Simulation summary

gas-phase dissociative ionization e⁻ + VO(OMe) → VO + OCH3⁺ (rearranged) + 2 e⁻
functional: B2GP-PLYP-D3(BJ)//ωB97X-D3(BJ)
remark: not checked against measurements
0 K thermochemical limit for the reaction: 11.17 eV

the gas-phase dissociative ionization e⁻ + Hf(NEt2) → Hf⁺ + NEt2 + 2 e⁻
functional: ωB97M-V//ωB97X-D3(BJ)
remark: not checked against measurements; spin-contaminated; an atom's spin-orbit lowering may be too small
0 K thermochemical limit for the reaction: 10.28 eV

dissociative ionization of gaseous MoBr2(CO)4 into MoBr(CO)4 + Br⁺ + 2 e⁻ by electron impact
functional: B2GP-PLYP-D3(BJ)//ωB97X-D3(BJ)
remark: not checked against measurements
0 K thermochemical limit for the reaction: 14.15 eV

gas-phase dissociative electron attachment e⁻ + TaEtCl4 → TaCl4 + C2H5⁻
functional: ωB97M-V//ωB97X-D3(BJ)
remark: not checked against measurements
0 K thermochemical limit for the reaction: 2.40 eV

the gas-phase dissociative ionization e⁻ + AlMe(OMe)2 → AlMe(OMe) + OCH3⁺ (rearranged) + 2 e⁻
functional: r2SCAN-D4//ωB97X-D3(BJ)
remark: not checked against measurements
0 K thermochemical limit for the reaction: 12.06 eV

gas-phase dissociative electron attachment e⁻ + WCpH2 → WCpH + H⁻
functional: ωB97M-V//ωB97X-D3(BJ)
remark: not checked against measurements; a ground state's spin is unsure
0 K thermochemical limit for the reaction: 2.35 eV

the gas-phase ion-pair formation e⁻ + GeCl(OEt) → GeCl⁻ + OEt⁺ (rearranged) + e⁻
functional: B2GP-PLYP-D3(BJ)//ωB97X-D3(BJ)
remark: not checked against measurements
0 K thermochemical limit for the reaction: 9.04 eV

the gas-phase ion-pair formation e⁻ + InMe2(OtBu) → InMe2⁺ + OtBu⁻ + e⁻
functional: B2GP-PLYP-D3(BJ)//ωB97X-D3(BJ)
remark: not checked against measurements
0 K thermochemical limit for the reaction: 7.51 eV